{"compound": "NbB2", "space_group": "#191", "system": "Cl bound to the Nb vacancy, Cl coordinated by 10 B and 2 Nb", "method": "r2SCAN", "remark": "the real crystal is probably full of vacancies, unlike this ideal one", "lowest of the three local vibrational mode energies of Cl (host atoms fixed) [meV]": 33, "intermediate ħω of the three localized Cl modes in a rigid host lattice [meV]": 33, "highest of the three localised-mode energies of chlorine (frozen host) [meV]": 36}
{"compound": "clean (10-10) surface of AlN", "system": "O atom (in C5H2F5O2; bonded to H and C, and to Al of the surface; donating an H bond to O) of reacted hexafluoroacetylacetone (enol) (split into C5H2F5O2 (on Al and N) and F (on Al)), 1.08 nm⁻² coverage", "method": "HSE06 ΔSCF on r2SCAN+rVV10 geometries", "remark": "not checked against measurements; other products may be lower", "ΔEB O 1s vs. gas-phase Hhfac O bonded to H and C [eV]": -1.02}
{"compound": "V_As near the Al2O3/GaAs(001) interface (Ga-terminated GaAs)", "system": "distance into GaAs from interface 1 of 7.6 Å, interface 1 being the upper (001) face of GaAs with cation termination, against Al2O3, neighbours 4 Ga", "method": "HISS", "remark": "one site in one model; the defect moves or rebonds away from this site; not converged with the cell's size; the same calculation in HSE06 missed its lab check", "effective correlation energy U for defect charge q = -1 [eV]": 0.46, "effective correlation energy U for defect charge q = -2 [eV]": -0.73}
{"compound": "MgO", "space_group": "Fm-3m", "system": "N on O's site next to a vacancy of O, charge +2, spin 1/2, about C2 symmetry, nucleus: O with 6 Mg at 2.06 to 2.18 Å, 2.89 Å from the atom with the most spin, mean of 2 alike", "method": "HSE06", "p-orbital spin population in the atom's PAW sphere [electrons]": 0.021}